Compound  Space group  Case  Method  Remark  Result
Ruddlesden-Popper rubidium tetrachlorocadmate  -  cadmium-on-rubidium antisite  r2SCAN+rVV10 with HSE06 band edges  -  photoluminescence linewidth at 300 K for recombination of a valence-band hole with the defect in charge state -1 0.60 eV
Mn₂O(BO₃)  P2₁/c  (101̄) face, top layer O (out of Mn₂O₃B), then Mn₂O₂B (out of Mn₂O₃B) and O  r2SCAN+U  -  m_loc of the uppermost Mn sites 3.97 μ_B
diamond cubic Si  Fd-3m  As on Si's site next to N on Si's site  r2SCAN  -  binding energy of the complex (isolated defects minus complex) for As_Si (q = +1) + N_Si (q = -1) ⇌ (As_Si–N_Si) (q = 0) 1.53 eV
Sc2TeO6  P42/mnm  Te on Sc's site  r2SCAN with HSE06 band edges  further charges may be stable  E_ZPL (electron capture, initial charge +3) 2.34 eV; Franck-Condon shift dFC for capture of an electron by a center of charge +3 0.97 eV; average vibrational quantum for electron capture by a centre of charge +3 63 meV; lower bound on the Huang–Rhys factor S for electron capture in charge state +3 15.4; classical NMP barrier (e⁻ capture, initial charge state +3) 0.49 eV; emission maximum assuming radiative electron capture by a center of charge +3 1.37 eV
Ca₃Al₂P₄  C2/c  carbon substitutional on phosphorus, site 8f at 0.16 0.09 0.94, in the growth that favours it most  r2SCAN with HSE06 band edges  -  formation energy with the Fermi level at midgap 1.48 eV
breithauptite (nickel antimonide)  P6₃/mmc  (101̄1) face, top layer half a layer of Ni, then Sb  r2SCAN  -  surface energy γ 1.1 J m⁻²
alpha-quartz silica  -  aluminum substitutional on silicon adjacent to a boron substitutional on silicon  HSE06  the host may rearrange around Al_Si–B_Si(+1)  binding energy of the complex (isolated defects minus complex) for Al_Si (q = 0) + B_Si (q = +1) ⇌ (Al_Si–B_Si) (q = +1) 1.22 eV
Cu₂CdSiSe₂S₂  C2  sulfur vacancy, in the growth that favours it most  r2SCAN with HSE06 band edges  -  formation energy with the Fermi level at midgap 1.72 eV